2H-tungsten disulphide, C dopant on a S site (C(S)), 2H phase, experimental lattice constants, charge state -1, C_3v symmetry | r²SCAN | mean distance from C to 3 W neighbours (for the defect's C) 2.047 Å | net spin moment 1 μB